a Si dangling bond (backed by two Ge and one O) with added O near the interface of HfO2/SiO2 on Si0.75Ge0.25(001) strained to Si, 0.4 Å into the Si0.75Ge0.25 from interface 4, the lower (001) face of Si0.75Ge0.25 against SiO2 by r²SCAN (remark: one site in one model; the site was built around H, so may be tight; a lower structure may be missing; the passivant also bonds to other atoms; includes a wider rearrangement of the stack; not checked against measurements) -> energy change upon passivation, with atoms supplied by or released as O2 molecules and the Fermi energy at the center of the Si0.75Ge0.25 bandgap (negative when exothermic) -4.00 eV, passivation reaction energy (negative if exothermic) from H2O, releasing H2 (Fermi level at mid-gap of Si0.75Ge0.25) -1.52 eV
complex of added oxygen and a trivalent silicon center (back-bonded to three C) near the interface in SiO2-covered polar-face 4H-SiC, 4H-SiC(0001) Si-face/SiO2, interface no. 1, 0.8 Å on the semiconductor side by HISS (remark: one site in one model; the site was built around H, so may be tight; a lower structure may be missing; the passivant also bonds to other atoms; not checked against measurements) -> defect passivation energy (products minus reactants) for a molecular O2 reservoir, with EF midway between the VBM and CBM of 4H-SiC -2.71 eV, passivation reaction energy (negative if exothermic) from H2O, releasing H2 (Fermi level at mid-gap of 4H-SiC) 0.04 eV